DFT results

[DFT-PBEsol] Fr3OI (P63/mmc), (10-10) surface, 21.1 Å film: E_vac − E_VBM = 3.43 eV
[DFT-HSE06] Y2Cu2O5 (C2/m): density of states within about 0.2 eV of the Fermi energy = 0.197 states/eV per atom
[DFT-r2SCAN] BaRuPF (P4/nmm), (100) face, 10.2 Å film: E_surf = 1.12 J/m2
[LDA (VWN)] demicheleite-(Cl) (BiSCl) (Pnma): calculated band gap = 1.70 eV [expt.: band gap = 1.89 eV (SbSI type)]
[DFT-r2SCAN] Chevrel-phase YMo6Se8, point defect Y_{i} (q = 0), 30-atom cell, from the pure elements: defect formation enthalpy ΔH_f = -0.90 eV
[DFT-PBEsol] Sc6Ru5Ge (Immm): volume = 16.2 A^3/atom
[DFT-HSE06] YMn2Ge2 (I4/mmm), (100) surface, 7.8 Å film (remark: doubtful: it includes the strain energy of another functional's geometry): E_surf = 1.53 J/m2
[r2SCAN+D3(BJ)] W2S3Se (Imm2), neutral Se vacancy, 24-atom cell, from the pure elements: defect formation enthalpy ΔH_f = 3.06 eV
[SOGGA] RhPtAl2 (P4/mmm): density of states within about 0.4 eV of the Fermi energy = 0.293 states/eV per atom, Hill shear modulus = 99.54 GPa, E_Hill = 258.8 GPa, ν_H = 0.300, aggregate compressional wave velocity V_P = 5.696 km/s, S-wave velocity of the polycrystalline material = 3.046 km/s
[DFT-HSE06] TaCuZn2 (P4/mmm), (110) face, 7.9 Å film: density of states within about 0.2 eV of the Fermi energy = 0.279 states/eV per atom
[HSE12s] beta-Mn-type Mo3Co2N: highest spin magnetic moment among all atomic sites = 2.338 μB
[HISS] ZnAl (P4/mmm), point defect Mg_{Zn}, 1 in 16: density of states within about 0.4 eV of the Fermi energy = 0.282 states/eV per atom
[revTPSS] CaMg2S3 (P-3m1): calculated band gap = 2.89 eV
[BLYP] Au4In3Sb (Pmm2): volume = 25.0 A^3/atom
[DFT-PBEsol] Zr3Te2Se (R32): E_f = -1.11 eV per atom
[DFT-HSE06] Y6FeSn2 (P-62m), (10-10) face, 20.9 Å film (remark: doubtful): WF = 3.11 eV
[TM] AuAg2 (I41/amd), point defect Ag_{Au} (q = 0), 24-atom cell, Ag-rich (remark: doubtful: it includes the strain energy of another functional's geometry): defect formation enthalpy ΔH_f = 0.00 eV
[r2SCAN+SOC] Hf4Ti2CN5 (P1), neutral Hf vacancy (site 2 of 4), 24-atom cell: density of states within about 0.4 eV of the Fermi energy = 0.270 states/eV per atom
[DFT-r2SCAN] Ni5O8 (C2/m), (100) face, 4.5 Å film (remark: not the ground state): magnetic moment per atom = 0.31 Bohr magnetons per atom
[HISS] MgRu2Al3 (P4/mmm), Pb substituting for Mg, 1 in 9: density of states within about 0.4 eV of the Fermi energy = 0.162 states/eV per atom
[PBEsol+DMFT] Ir3RhCo4 (R3m), (11-20) face, 4.0 Å film: long-time d-shell moment in the paramagnet (maximum over sites) = 1.425 μB, max. d-shell μ_inst = 1.828 μB, quasi-particle mass in units of the bare band mass = 2.898
[DFT (LDA)] CuInTe2 (Pmn21), (100) face, 11.0 Å film (remark: doubtful: it includes the strain energy of another functional's geometry): E_surf = 0.41 J/m2
[DFT (LDA)] Re2SSe2Te (P-1), two-dimensional crystal, 1 layer: E_vac − E_VBM = 5.31 eV
[HISS] Pd2NiAu (R-3m): calculated band gap = 0.00 eV
[DFT-HSE06] V6MoFe (P4/mmm): density of states within about 0.4 eV of the Fermi energy = 0.811 states/eV per atom
[DFT-r2SCAN] austenite (Fe), point defect Ge_{Fe}, 1 in 27 (remark: doubtful): net spin magnetisation per cell = 71.89 μB
[DFT-HSE06] Ga2Al2BAs5 (R3m), (11-20) surface, 3.9 Å film: E_surf = 0.47 J/m2
[DFT-HSE06] BaMgTe2O7 (Ama2): calculated width of the largest electronic gap close to E_F = 3.813 eV, calculated highest occupied to lowest unoccupied eigenvalue gap = 3.813 eV
[r2SCAN+rVV10] Mn2GeBr6 (C2/m), point defect Cr_{Mn}, 1 in 8: substitutional energy = 0.87 eV
[r2SCAN+rVV10] IrNi2Sb6 (P-31m) (remark: doubtful: it includes the strain energy of another functional's geometry): E_f = -0.23 eV per atom
[DFT-HSE06] Ge2Si (Pmm2): calculated width of the largest electronic gap close to E_F = 0.882 eV, calculated highest occupied to lowest unoccupied eigenvalue gap = 0.882 eV
[HSE06+D3(BJ)] SiSe2 (P21/c), point defect Cr_{Si} (site 1 of 2), 1 in 8: calculated width of the largest electronic gap close to E_F = 1.350 eV, calculated highest occupied to lowest unoccupied eigenvalue gap = 1.350 eV, net spin magnetisation per cell = 2 μB, highest spin magnetic moment among all atomic sites = 2.496 μB [expt.: undoped SiSe2 (phase not stated): band gap = 2.4 eV]